Calculated properties

Within DFT (r2SCAN), ZrNiRuGa (No. 216) is found to have a volume scaling exponent of the magnetic moment of 6.42 and an incompressibility K of 177 GPa.
Within DFT (r2SCAN), TiWCo4 (No. 216) is found to have a volume scaling exponent of the magnetic moment of 1.13 and an incompressibility K of 224 GPa.
V5Cr4Mn (No. 123) was studied in DFT (r2SCAN), where its volume scaling exponent of the magnetic moment equals 3.76 and its incompressibility K equals 124 GPa.
Within DFT (r2SCAN), Ti2MnRu (No. 123) is found to have a volume scaling exponent of the magnetic moment of 6.47 and an incompressibility K of 153 GPa.
Ni2SnSe3 (No. 164) was studied in DFT (r2SCAN), where its volume scaling exponent of the magnetic moment equals 0.70 and its incompressibility K equals 61.4 GPa.
Ni2In-type MnCoSi (P63/mmc) was studied in DFT (r2SCAN), where its volume scaling exponent of the magnetic moment equals 1.04 and its incompressibility K equals 166 GPa.
Within DFT (r2SCAN), Ti2CoNi9 (No. 123) is found to have a volume scaling exponent of the magnetic moment of 0.72 and an incompressibility K of 212 GPa.
V3Ir2Pt (No. 123) was studied in DFT (r2SCAN), where its volume scaling exponent of the magnetic moment equals 8.94 and its incompressibility K equals 260 GPa.
MnFe4Ga (No. 2) was studied in DFT (r2SCAN), where its volume scaling exponent of the magnetic moment equals 0.69 and its incompressibility K equals 133 GPa.
La2Y3N4 (C2/m) was studied in DFT (r2SCAN), where its volume scaling exponent of the magnetic moment equals -0.60 and its incompressibility K equals 98.1 GPa.
Within r2SCAN+U, Bi3MoO7 (No. 5) is found to have a volume scaling exponent of the magnetic moment of 0.03 and an incompressibility K of 95.8 GPa.
Within DFT (r2SCAN), BaCoGa3 (No. 221) is found to have a volume scaling exponent of the magnetic moment of 6.91 and an incompressibility K of 68.6 GPa.
Within DFT (r2SCAN), Fe4Pd5Pt4 (I4/m) is found to have a volume scaling exponent of the magnetic moment of 0.20 and an incompressibility K of 204 GPa.
Within DFT (r2SCAN), Zr2Mn3Ni4 (No. 12) is found to have a volume scaling exponent of the magnetic moment of 1.29 and an incompressibility K of 134 GPa.
Within DFT (r2SCAN), Ti3P (No. 86) is found to have a volume scaling exponent of the magnetic moment of 8.24 and an incompressibility K of 150 GPa.
Ca2GdO3 (P-3m1) was studied in DFT (r2SCAN), where its volume scaling exponent of the magnetic moment equals 0.06 and its incompressibility K equals 128 GPa.